Computed values

the reaction CH3NH2* → CH3* + NH2* on Al/Sc-terminated Al3Sc(111); optB88-vdW//rev-vdW-DF2 (remark: the same calculation in rev-vdW-DF2 missed its lab check); reaction barrier measured from the adsorbed reactant 1.81 eV; transition-state energy referenced to the vapour-phase reactant 0.62 eV
the reaction CH3CCH2* → CH2CCH2* + H* on Al-terminated θ-CuAl2(001); r2SCAN+rVV10//rev-vdW-DF2 (remark: not checked against measurements); reaction energy at infinite separation of the adsorbed species 0.46 eV